Computed values

crystal, functional, Ru-F distance (reacting bond in the first reactant) [Å], Ru-F Mayer bond order (reacting bond in the first reactant), Hirshfeld charge on the Ru in the first reactant [e]
insertion RuF5(g) + SiCl2(g) → Ru(SiCl2F)F4(g), ωB97X-D3(BJ), 1.83, 0.89, 1.02